K4OBr2 (space group I4/mmm), (100) surface, 5.1 Å film
functional: r²SCAN
surface energy per unit area: 0.20 J/m2

AuInTe2 (001) surface (space group I-42m, No. 121), 6.9 Å thick
functional: MACE-MPA-0+D3(BJ) (machine-learned potential)
surface energy per unit area: 0.25 J/m2

Ni2CuAl4 (11-20) surface (space group R-3m, No. 166), 4.1 Å thick
functional: rMS-RPBEl
remark: doubtful: it includes the strain energy of another functional's geometry
surface energy per unit area: 1.54 J/m2

IrNi2 (001) surface (space group I4/mmm, No. 139), 20.6 Å thick
functional: HSE
remark: doubtful: it includes the strain energy of another functional's geometry
surface energy per unit area: 2.23 J/m2

Hf3Zn2 (101) surface (space group P4/mmm, No. 123), 12.7 Å thick
functional: r²SCAN
surface energy per unit area: 2.05 J/m2

baddeleyite-type TiO2 (space group P21/c), (010) surface, 9.7 Å film
functional: WC
remark: doubtful: it includes the strain energy of another functional's geometry
surface energy per unit area: 2.19 J/m2
observed: TiO2 (rutile, P42/mnm): mean surface energy = 2.2 J/m² (anhydrous surface)

Hf3ZrCo2 (110) surface (space group Pmc2_1, No. 26), 3.8 Å thick
functional: GGA-PBEsol
surface energy per unit area: 2.25 J/m2

RuAl2 (space group Fddd), (001) surface, 4.4 Å film
functional: GGA-PBEsol
surface energy per unit area: 2.03 J/m2

SrZnIn2Sn (100) surface (space group I4mm, No. 107), 7.1 Å thick
functional: r2SCAN+D3(BJ)
surface energy per unit area: 0.72 J/m2

Sc3CuAl2 (101) surface (space group P4/mmm, No. 123), 12.3 Å thick
functional: HISS
remark: doubtful: it includes the strain energy of another functional's geometry
surface energy per unit area: 1.68 J/m2

La2InGe (110) surface (space group Amm2, No. 38), 9.4 Å thick
functional: SOGGA
remark: doubtful: it includes the strain energy of another functional's geometry
surface energy per unit area: 0.93 J/m2

B2 CaPd (110) surface, 9.8 Å thick
functional: r2SCAN+D3(BJ)-ATM
surface energy per unit area: 0.94 J/m2

MgRuRhSi (110) surface (space group F-43m, No. 216), 8.4 Å thick
functional: HSE
remark: doubtful: it includes the strain energy of another functional's geometry
surface energy per unit area: 2.01 J/m2

Sc6IrAs2 (10-10) surface (space group P-62m, No. 189), 19.0 Å thick
functional: PET-MAD-S 1.6 (machine-learned potential)
surface energy per unit area: 0.99 J/m2

Sc2MoGa5 (100) surface (space group I4mm, No. 107), 12.3 Å thick
functional: r²SCAN
surface energy per unit area: 1.35 J/m2

V4NiGa (space group Cmmm), (100) surface, 9.8 Å film
functional: LDA
remark: doubtful: it includes the strain energy of another functional's geometry
surface energy per unit area: 2.71 J/m2

NiAg2Al5 (space group R3m), (11-20) surface, 7.1 Å film
functional: PET-OMat-S (machine-learned potential)
remark: doubtful: the cells may differ in a second way, such as a distortion that only some of them made, so their differences needn't come from the stated change
surface energy per unit area: 0.97 J/m2

Zr2MoN3 (100) surface (space group C2/m, No. 12), 17.1 Å thick
functional: HSE
remark: doubtful: it includes the strain energy of another functional's geometry
surface energy per unit area: 2.56 J/m2

Ti5Ru4Al (101) surface (space group P4/mmm, No. 123), 12.0 Å thick
functional: MACE-MPA-0 (machine-learned potential)
surface energy per unit area: 2.53 J/m2

WMoCr (11-20) surface (space group P3m1, No. 156), 4.3 Å thick
functional: r²SCAN
surface energy per unit area: 3.16 J/m2

Ag2InBS4 (100) surface (space group I-4, No. 82), 13.9 Å thick
functional: GGA-PBEsol
surface energy per unit area: 0.67 J/m2

AgCu3 (11-20) surface (space group R-3m, No. 166), 4.0 Å thick
functional: r2SCAN+D3(BJ)-ATM
remark: doubtful: it includes the strain energy of another functional's geometry
surface energy per unit area: 1.66 J/m2

Mo2O3 (11-20) surface (space group R-3c, No. 167), 9.3 Å thick
functional: GGA-PBEsol
surface energy per unit area: 2.12 J/m2

Ba5Mg (110) surface (space group P4/mmm, No. 123), 12.3 Å thick
functional: HISS
remark: doubtful: it includes the strain energy of another functional's geometry
surface energy per unit area: 0.31 J/m2